Simulation summary

compound & symmetry & case & functional & remark & result \\
\hline
Ru & P6$_{3}$/mmc & (0001) cleavage through a layer of substitutional Al on Ru sites, Al areal density 5.26 nm⁻², i.e. 1 per 3 in-plane primitive cells, uncharged cell, interlayer spacing 2.13 Å at the cut & r²SCAN & - & decohesion energy without relaxation at a separation of 2.2 Å beyond the equilibrium interplanar spacing 4.552 J m⁻²; unrelaxed cleavage energy at full separation 4.980 J m⁻² \\
amorphous mixed oxide of indium, gallium and zinc in the atomic proportions 4:1:1 & - & O atom (bonded to 2 In, 1 Ga and 1 Zn; 3.03 Å from the defect) at an O vacancy holding two H (charge +2; as one H on metal and a hydroxyl; the missing O was bonded to 4 In; nearest metals In at 2.1 Å, In at 2.3 Å, In at 2.5 Å, In at 2.6 Å and Ga at 3.3 Å) & LAK on r²SCAN geometries & such values missed their lab check; a learned potential made the glass; the sign means little, as η is near 1 & ¹⁷O quadrupole coupling constant (C_Q) -3.35 MHz \\
bare β-Si$_{3}$N$_{4}$ (0001) surface & - & O atom (bonded to N, and to Si of the surface) of intact adsorbed N2O, surface concentration Γ = 0.67 nm⁻² & HSE06 ΔSCF on r²SCAN+rVV10 geometries & not checked against measurements; the surface is metastable, as it has a lower form; less sure, as electrons probably drifted into a level that the hole pulls down & O 1s core-electron binding energy shift (ΔCEBE) relative to O bound to N in an isolated N$_{2}$O molecule -2.91 eV \\
α-In$_{2}$Se$_{3}$-type monolayer of GaInSe$_{2}$Te with Se-Ga-Te-In-Se stacking from the bottom & - & relative to polar (tetrahedral site at bottom), AbCaB stacking with both metal sites octahedral and the middle anion centred, own lattice & r²SCAN & not checked against measurements; rough, as the gap is nearly or fully closed; the gap closes away from the polar form, so it's sensitive to the k-mesh & energy relative to the polar form 273.24 meV per 5-atom cell \\